trigonal Nb3CrAl2C2 (niobium chromium aluminum carbide) in P3m1 by r2SCAN meta-GGA -> formation energy -0.5 eV per atom
monoclinic Zn3Mn2MgS2Se4 in Cm by PET-OMat-S+D3(BJ) (machine-learned potential) (remark: without LO-TO splitting) -> highest zone-center phonon 348 cm⁻¹
Mn2Ga2Se5 in P-3m1 by BEEF-vdW (remark: not the ground state) -> formation energy -0.5 eV per atom
orthorhombic CrGeO3 in Pmma, spins alternating (100) planes by MS-PBEl (remark: doubtful: it includes the strain energy of another functional's geometry) -> energy relative to the ferromagnetic start -58.94 meV per Cr atom
Ca4Bi2O in I4/mmm, +3% biaxial strain in the (100) plane by SOGGA11-X -> computed smallest direct gap 2.839 eV
tetragonal Hg2Zn5Se7 (mercury zinc selenide) in I-4m2 by SCAN+rVV10 -> hole mass (harmonic mean over directions) 0.209 m_e
triclinic C8H14O4 in P1, at 2 GPa by HSE06+D3(BJ) -> computed smallest direct gap 6.868 eV
alpha-Cu2BaSe2, -1.5% biaxial strain in the (001) plane by DFT (PBEsol) -> electron effective mass 0.16 electron masses